{"formula": "Mn4Se3Te", "sg": "Pmm2", "case": "-2.4% uniaxial strain along [100]", "xc": "DFT (r2SCAN)", "highest spin magnetic moment among all atomic sites [μB]": 4.277}
{"formula": "V₃Fe₂Ir", "sg": "Pmma", "xc": "DFT-PBE", "highest spin magnetic moment among all atomic sites [μB]": 0.000}